First-principles data

r²SCAN gives Pd8Sb2As (C2/m) a states at Fermi level with spin-orbit coupling of 0.31 per eV per atom.